Q: What does r2SCAN meta-GGA give for an N-Si2 dangling bond near the polar Al₀.₂₅Ga₀.₇₅N/Si₃N₄ interfaces (5.5 Å into the amorphous Si3N4 from interface 1, the metal face, (0001), of Al0.25Ga0.75N against Si3N4, total charge 0, reaction: N• + H2 → N-H + H) (remark: one path at one site in one model; the released atom ends up bonded, not free; the start is hardly a minimum; not checked against measurements)?
A: The Ea (forward) is 0.03 eV and the energy change of the reaction (products minus reactants) is -1.05 eV.

Q: What does HISS give for an N vacancy near the interface of h-BN on monolayer MoS2 (1.8 Å into the h-BN from interface 1, total charge +2, reaction: H in the N vacancy → the vacancy + H on a nearby anion) (remark: one path at one site in one model; more than one step, with one saddle converged; not checked against measurements)?
A: The Ea (forward) is 1.73 eV and the Ea,rev is 0.89 eV.

Q: What does r²SCAN+rVV10 give for a Si dangling bond (backed by three Si, a model of the Pb1 centre) near the interface of (001) silicon with a SiO₂ overlayer (0.6 Å into the Si from interface 2, total charge 0, reaction: Si-H + H′2 → Si-H′ + HH′) (remark: one path at one site in one model; the same calculation in HSE06 missed its lab check)?
A: The Ea (forward) is 2.50 eV, the Ea,rev is 2.69 eV and the energy change of the reaction (products minus reactants) is -0.19 eV.

Task: estimate the r²SCAN+rVV10 result for V_O near the a-La₂O₃/a-SiO₂ interface (0.5 Å into the amorphous La2O3 from interface 1, total charge 0, reaction: the O vacancy + H2 → 2 H on its cations) (remark: one path at one site in one model; not checked against measurements).
Answer: Ea (forward) 0.14 eV, Ea,rev 1.04 eV and energy change of the reaction (products minus reactants) -0.91 eV